With r²SCAN, we obtain for La3Bi6SbAs2 (C2/m) (+1% biaxial strain in the (010) plane, other dimensions held) a calculated bandgap of 0.00 eV.
With PBEsol, we obtain for SrNiRuGe2 (F222) a calculated bandgap of 0.00 eV.
With LDA, we obtain for TaPt (P4/nmm) an electronic DOS in a window of about ±0.2 eV centered on the Fermi energy of 0.483 states/eV per atom and a ⟨vF⟩ of 5.135 10⁵ m/s.
Calculations on NbTiPd2Cu2Al2 (P-4m2) with vdW-DF-C09 yield an electronic DOS in a window of about ±0.2 eV centered on the Fermi energy of 0.334 states/eV per atom.
With r²SCAN, we obtain for V2MoCr (Fm-3m) (+1.5% uniaxial strain along [110]) an electronic DOS in a window of about ±0.2 eV centered on the Fermi energy of 0.831 states/eV per atom and a ⟨vF⟩ of 5.122 10⁵ m/s.
With HSE06, we obtain for In2GaSbAs2 (I-4m2) a calculated direct band gap of 0.243 eV.
Calculations on B3 BeS (+1.5% biaxial strain in the (001) plane) with MS-PBEl yield a strain energy Es of 3.410 meV per atom and a half-trace of the in-plane stress tensor (compression negative) of 2.541 GPa.
With HSE06, we obtain for NbW2C (Cmcm) an electronic DOS in a window of about ±0.2 eV centered on the Fermi energy of 0.449 states/eV per atom.
Calculations on Ba2BiTaO6 (R-3) (at 20 GPa) with r²SCAN (remark: doubtful: two programs disagree under PBEsol) yield an ε(0) of 36.3.
Calculations on ZrSnO4 (P21/c) with PBEsol yield a bulk modulus of 200 GPa.
Calculations on Ti3NbN4 (Pmm2) with PBEsol+DMFT yield a largest screened d-shell local moment in the paramagnetic phase of 0.241 μ_B, a maximum equal-time d-shell moment of 1.575 μ_B and a ratio of the quasiparticle effective mass to the band mass of 1.248.
Calculations on TaVSn2 (I4mm) with r²SCAN yield an electronic DOS in a window of about ±0.2 eV centered on the Fermi energy of 0.820 states/eV per atom and a ⟨vF⟩ of 3.129 10⁵ m/s.
Calculations on Nb3C2P (P63/mmc) with revTPSS yield a calculated bandgap of 0.00 eV.
Calculations on TaAu5 (C2/m) (+3% biaxial strain in the (001) plane) with r²SCAN yield a maximum distance from Ta to its first-shell neighbors of 2.968 Å and a strain along the (001) plane normal of -4.105 %.
Calculations on La4PtIn3 (Pmm2) with r²SCAN (remark: without LO-TO splitting) yield a maximum zone-center phonon frequency (no LO-TO splitting) of 146 cm^-1.
Calculations on perovskite Ni3MgC with HSE06 yield a maximum zone-centre vibrational frequency of the computational cell of 691.0 cm^-1.
With r²SCAN, we obtain for ZnCdSe2 (P-4m2) a V/N of 25.6 Å^3/atom.
Calculations on Ti2SiPTe2 (P-4m2) (on the lattice of Hf2SiPTe2) with HSE06+D3(BJ) yield a wavenumber of the lowest-lying optical phonon at the Brillouin zone centre (negative if imaginary) of 70.00 cm^-1.
Calculations on orthorhombic tridymite (SiO2) (C2221) (+0.5% biaxial strain in the (001) plane) with HSE06 yield a maximum distance from O to its first-shell neighbors of 1.610 Å.
With PET-OMat-S (machine-learned potential), we obtain for Ag2YBiTe4 (P2/m) a Hill shear modulus of 14.82 GPa, a modulus of elasticity (Hill average) of 40.19 GPa, a νH of 0.356, a longitudinal wave velocity of the polycrystalline aggregate of 3.045 km/s, an aggregate shear-wave velocity VS of 1.439 km/s and a θD^el of 155.7 K.
With r²SCAN, we obtain for CaAg2S2 (P-3m1) a calculated bandgap of 1.26 eV.
With MACE-MPA-0 (machine-learned potential), we obtain for LiBa2NbO6 (Fm-3m) an enthalpy of formation of -2.45 eV per atom.
With r²SCAN, we obtain for HfZrCoNi (Amm2) (-2% biaxial strain in the (001) plane) a lattice constant a of 3.978 Å, a lattice constant b of 3.151 Å, a c of 10.04 Å, a crystal density of 10.22 g/cm3, a mean nearest-neighbour distance of 2.595 Å and a minimum first-shell distance around Zr of 2.592 Å.
Calculations on Ti6AgGa (P-6m2) with PBEsol (remark: doubtful) yield an ab-plane electron-phonon resistivity at room temperature of 147.8 uOhm cm, a phonon contribution to the c-axis resistivity at room temperature of 217.2 uOhm cm, an EPC constant λ of 0.756 and an electron MFP at room temperature of 0.994 nm.